tetragonal HZO (HfZrO₄) in I4₁/a, (110) surface, film thickness 7.1 Å by vdW-DF-cx => electron affinity χ 2.25 eV
(100)-oriented ferroelectric orthorhombic zirconium dioxide surface, film thickness 5.3 Å by HSE06@PBE => electron affinity χ 2.85 eV [observed: ZrO2 (phase not stated): electron affinity = 2.5 eV]
delta-gallium(II) selenide, two-dimensional structure, 4L by DFT (LDA) (remark: doubtful) => electron affinity χ 4.53 eV [observed: GaSe (phase not stated): electron affinity = 3.35 eV]
tetragonal silver indium diselenide (AgInSe₂) in P4/nmm, (100) surface, film thickness 7.8 Å by DFT-PBE => electron affinity χ 4.84 eV
(11-20)-oriented rhombohedral InScO₃ surface in R3c, film thickness 10.7 Å by DFT (LDA) => electron affinity χ 4.48 eV
indium(III) nitride (InN), (110) slab, ~11 Å thick by DFT-PBEsol => electron affinity χ 4.86 eV
orthorhombic Sb₄Se₃S₃ in Pmn2₁, two-dimensional structure, layer number N = 1 by r²SCAN+D3(BJ) (remark: doubtful) => electron affinity χ 4.27 eV
(10-10)-oriented trigonal Cd₃SSe₂ surface in P-3m1, film thickness 3.4 Å by DFT-PBEsol => electron affinity χ 4.56 eV
monoclinic SnTiS₄ in C2/m, two-dimensional structure, layer number N = 1 by PBE+D3(BJ) => electron affinity χ 6.28 eV
(010)-oriented monoclinic AlGa₃As₃Sb surface in Cm, film thickness 4.1 Å by DFT-PBEsol => electron affinity χ 3.74 eV
trigonal SnSSe in P3m1, two-dimensional structure, 5L by PBE+D3(BJ) (remark: doubtful) => electron affinity χ 5.73 eV
WMo₂Se₃Te₃, two-dimensional structure by DFT-PBE (remark: doubtful) => electron affinity χ 4.19 eV
HAlO₂, Vac_O⁰ center (3-fold site) in a sheet, 32 atoms/cell by DFT-HSE06 (remark: doubtful) => electron affinity χ 1.25 eV
(11-20)-oriented rhombohedral AlGaN₂ surface in R-3m, film thickness 5.9 Å by DFT-PBEsol => electron affinity χ 4.62 eV
(10-10)-oriented wurtzite zinc sulphide surface in P6₃mc, film thickness 9.8 Å by WC => electron affinity χ 3.43 eV [observed: ZnS (phase not stated): electron affinity = 3.9 eV (300 K)]
(110)-oriented monoclinic SnGeSi surface in C2/m, H-passivated thin film, t = 7.9 Å by DFT-PBE => electron affinity χ 3.34 eV
(100)-oriented cristobalite-type aluminium phosphate surface in I-4, film thickness 10.2 Å by DFT-PBE => electron affinity χ 4.53 eV
orthorhombic magnesium silicon phosphide (MgSiP₂) in Pna2₁, (010) surface, film thickness 8.1 Å by HSE06@PBE => electron affinity χ 3.77 eV
CuPt-ordered GaAlAs2 in R3m, (11-20) surface, 4.0 Å film by DFT-PBEsol => electron affinity χ 3.79 eV
(010)-oriented monoclinic InRbBr₄ surface in P2₁/c, film thickness 7.2 Å by HSE06@PBE => electron affinity χ 3.50 eV
Sn₃S₂O₄, two-dimensional structure by r²SCAN+D3(BJ) => electron affinity χ 4.44 eV
ZrHfP₂Cl₂, two-dimensional structure by DFT-r2SCAN => electron affinity χ 4.62 eV
Sb₄Se₃Te₃, S_Se center (6-fold site) in a sheet, 1 out of 6 by DFT-r2SCAN => electron affinity χ 4.55 eV
monoclinic aluminium chloride (AlCl₃) in C2/m, two-dimensional structure, 3L by HSE06@PBE => electron affinity χ 1.99 eV